Simulation summary

τ-manganese aluminum in P4/mmm, no. 123 by DFT-PBEsol => density of states within about 0.4 eV of the Fermi level 0.595 states/eV per atom, spin polarisation near the Fermi level -40.15 %, largest spin moment on one atom 2.286 μB; vs experiment: MnAl (τ, P4/mmm): ordered moment = 1.94 μB (for Mn)
SrMg$_{2}$SnSi in I4mm, no. 107, substitutional Ge on the Sn site, 1 in every 5 substituted by OFR2 => density of states within about 0.4 eV of the Fermi level 0.322 states/eV per atom
MnRhAsO in P4/nmm, no. 129, neutral vacancy on the Rh sublattice, cell size N$_{atoms}$ = 32 by BEEF-vdW => density of states within about 0.4 eV of the Fermi level 0.337 states/eV per atom, net spin moment of the cell 0.001 μB, largest spin moment on one atom 4.194 μB
Ni$_{3}$Si$_{4}$ in R-3m, no. 166 by DFT (LDA) => density of states within about 0.4 eV of the Fermi level 0.315 states/eV per atom
Na$_{2}$NiH$_{4}$ in I4/mmm, no. 139, neutral vacancy on the Na sublattice, cell size N$_{atoms}$ = 35 by hybrid DFT (HSE06) => density of states within about 0.4 eV of the Fermi level 0.108 states/eV per atom
SrRhF$_{6}$ in R-3m, no. 166, neutral H at an interstitial site, cell size N$_{atoms}$ = 24 by rev-vdW-DF2 => density of states within about 0.4 eV of the Fermi level 0.603 states/eV per atom, spin polarisation near the Fermi level -40.21 %, net spin moment of the cell 2.061 μB, largest spin moment on one atom 0.604 μB
MnPdCu4 in F-43m, Mg substituting for Mn, 1 in 4 by v2-sregTM => density of states within about 0.4 eV of the Fermi level 0.431 states/eV per atom, spin polarisation near the Fermi level -14.16 %, net spin moment of the cell 13.24 μB, largest spin moment on one atom 4.000 μB
Hf$_{2}$Ti$_{3}$Al$_{2}$C$_{3}$ in R3m, no. 160 by SOGGA11 => density of states within about 0.4 eV of the Fermi level 0.338 states/eV per atom
Y$_{5}$PdCu$_{4}$ in P4/mmm, no. 123 by DFT-PBEsol => density of states within about 0.4 eV of the Fermi level 0.726 states/eV per atom
TaSiTe in P4/nmm, no. 129, substitutional Se on the Te site, 1 in every 8 substituted by hybrid DFT (HSE06) => density of states within about 0.4 eV of the Fermi level 0.349 states/eV per atom
Pd$_{5}$Ag$_{2}$Te in I4mm, no. 107, neutral Ag antisite on the Pd site (12-fold site), cell size N$_{atoms}$ = 32 by HISS => density of states within about 0.4 eV of the Fermi level 0.242 states/eV per atom
Hf3TaS2Te5Se in Pm by rVV10 => density of states within about 0.4 eV of the Fermi level 0.406 states/eV per atom, shear modulus (Hill average) 19.69 GPa, Young's modulus (Hill average) 48.65 GPa, highest zone-centre vibration of the computed cell 284.7 cm⁻¹, energy of mixing from Hf3TaS2Se6 and Hf3TaS2Te6 in the P2/m structure 6.534 meV/atom, Poisson's ratio (Hill average) 0.236
Ba$_{2}$AgAuSb$_{2}$ in P-6m2, no. 187, substitutional Si on the Sb site (next to 3 Ag), 1 in every 8 substituted by DFT-PBEsol => density of states within about 0.4 eV of the Fermi level 0.247 states/eV per atom
BaCo$_{2}$Si$_{2}$ in I4/mmm, no. 139, substitutional Ga on the Si site, 1 in every 10 substituted by DFT-PBEsol => density of states within about 0.4 eV of the Fermi level 0.466 states/eV per atom
Nb$_{3}$Rh in Pm-3n, no. 223, substitutional W on the Nb site, 4.17% W-doped by r2SCAN+SOC => density of states within about 0.4 eV of the Fermi level 0.841 states/eV per atom
TaMnB$_{4}$ in P6/mmm, no. 191, substitutional Cr on the Mn site, 1 in every 8 substituted by SOGGA => density of states within about 0.4 eV of the Fermi level 0.283 states/eV per atom, spin polarisation near the Fermi level 7.69 %, net spin moment of the cell 0.215 μB, largest spin moment on one atom 2.113 μB